DFT results

Within DFT (PBE), hexagonal CuS2Ta (space group P6_3mc) (+3% (0001) biaxial strain, out-of-plane dimension fixed) is found to have a mean distance to the closest neighbouring atom of 2.354 Å, a shortest bond length from S to its first coordination sphere of 2.250 Å and a maximum first-shell S–neighbour separation r_max of 2.559 Å.
TaNbCo6 (space group P4/mmm) (+1.5% shear strain between [110] and [001]) was studied in DFT (PBE), where its mean distance to the closest neighbouring atom equals 2.553 Å, its shortest bond length from Co to its first coordination sphere equals 2.552 Å and its maximum first-shell Co–neighbour separation r_max equals 2.583 Å.
Within DFT (PBEsol), tetragonal O2Sn (space group P4_2/mnm) (fixed BiO2 cell) is found to have a mean distance to the closest neighbouring atom of 2.222 Å and a ⟨d_NN⟩ (Sn site, 6-fold coordination) of 2.233 Å.
trigonal AgInNi (space group P3m1) (fixed NiCuIn cell) was studied in DFT (PBEsol), where its mean distance to the closest neighbouring atom equals 2.486 Å and its ⟨d_NN⟩ (Ag site, 14-fold coordination) equals 2.853 Å.
Within DFT (PBE), a 2D slab of S4SnTi (ε_biax = +2.4% in plane) is found to have a mean distance to the closest neighbouring atom of 2.504 Å, a vertical height h between the lowest and highest atoms of 2.826 Å, a shortest bond length from S to its first coordination sphere of 2.470 Å and a maximum first-shell S–neighbour separation r_max of 2.652 Å.
Hf3ScN4 (space group Pm-3m) (on the lattice of Hf3TiN4) was studied in r2SCAN meta-GGA, where its mean distance to the closest neighbouring atom equals 2.230 Å and its ⟨d_NN⟩ (Sc site, 6-fold coordination) equals 2.230 Å.
tetragonal MoO6Re (space group P4mm) (fixed WMoO6 cell) was studied in DFT (PBEsol) (remark: doubtful), where its mean distance to the closest neighbouring atom equals 1.821 Å and its ⟨d_NN⟩ (Re site, 5-fold coordination) equals 1.854 Å.
Within DFT (PBE), ZrN (space group P63/mmc) (+2.25% shear strain between [11-20] and [0001]) is found to have a mean distance to the closest neighbouring atom of 2.273 Å, a shortest bond length from N to its first coordination sphere of 2.273 Å and a maximum first-shell N–neighbour separation r_max of 2.315 Å.
Within DFT (PBEsol), hexagonal MoN2Ti (space group P-6) (-1.5% [1-100] uniaxial strain, lateral dimensions fixed) is found to have a mean distance to the closest neighbouring atom of 1.996 Å, a shortest bond length from Mo to its first coordination sphere of 1.955 Å and a maximum first-shell Mo–neighbour separation r_max of 2.088 Å.
Within rev-vdW-DF2, trigonal Ge2Sc2Te5 (space group P-3m1) (+1.5% (0001) biaxial strain, out-of-plane dimension fixed) is found to have a mean distance to the closest neighbouring atom of 2.935 Å, a shortest bond length from Te to its first coordination sphere of 2.857 Å and a maximum first-shell Te–neighbour separation r_max of 3.088 Å.
A 2D slab of AsSe4Ta was studied in DFT (PBEsol), where its mean distance to the closest neighbouring atom equals 2.535 Å, its vertical height h between the lowest and highest atoms equals 3.408 Å, its length of lattice vector a equals 3.459 Å, its cell parameter along the b axis equals 6.337 Å and its ⟨d_NN⟩ (Ta site, 6-fold coordination) equals 2.578 Å.
trigonal ordered In0.5Al0.5P0.5Sb0.5 (space group P3m1) (fixed InAlAsSb cell) was studied in DFT (PBEsol), where its mean distance to the closest neighbouring atom equals 2.532 Å and its ⟨d_NN⟩ (P site, 4-fold coordination) equals 2.576 Å.
tetragonal C3Hf4N4Zr3 (space group I4mm) (+2% [100] uniaxial strain, lateral dimensions fixed) was studied in DFT (PBE), where its mean distance to the closest neighbouring atom equals 2.292 Å, its shortest bond length from C to its first coordination sphere equals 2.264 Å and its maximum first-shell C–neighbour separation r_max equals 2.329 Å.
Within r2SCAN meta-GGA, cubic FeO6Sr2Ti (space group Fm-3m) (fixed Sr2HfFeO6 cell) (remark: doubtful) is found to have a mean distance to the closest neighbouring atom of 2.118 Å and a ⟨d_NN⟩ (Ti site, 6-fold coordination) of 1.970 Å.
Within r²SCAN+rVV10, monoclinic ordered MoS0.75Te1.25 (space group Cm) (-2.25% [100] uniaxial strain, lateral dimensions fixed) is found to have a mean distance to the closest neighbouring atom of 2.588 Å, a shortest bond length from Mo to its first coordination sphere of 2.421 Å and a maximum first-shell Mo–neighbour separation r_max of 2.733 Å.
Within DFT (PBE), hexagonal MoP (-2.4% (0001) biaxial strain, out-of-plane dimension fixed) is found to have a mean distance to the closest neighbouring atom of 2.426 Å, a shortest bond length from P to its first coordination sphere of 2.426 Å and a maximum first-shell P–neighbour separation r_max of 2.426 Å.